Simulation summary

ordered BaIn<sub>3.5</sub>Al<sub>0.5</sub> in P-4m2, No. 115 | LDA | electronic density of states near the Fermi level (within about 0.4 eV) 0.317 states/eV per atom
ScPdSn in P-62c, No. 190, neutral tin vacancy (V<sub>Sn</sub>), 36-atom supercell | rMS-RPBEl | electronic density of states near the Fermi level (within about 0.4 eV) 0.472 states/eV per atom
CaMg<sub>6</sub>La in P-6m2, No. 187, neutral magnesium on the lanthanum site (Mg<sub>La</sub>), 48-atom supercell | r2SCAN+SOC | electronic density of states near the Fermi level (within about 0.4 eV) 0.659 states/eV per atom
YCu6Ge2 in P4/mmm, neutral Cu-on-Ge antisite, 36-atom cell | HSE06 | electronic density of states near the Fermi level (within about 0.4 eV) 0.272 states/eV per atom